Hg2ZnSeTe2 (Cm), (010) surface, 6.6 Å film
functional: r2SCAN meta-GGA
γ$_{surf}$: 0.22 J/m²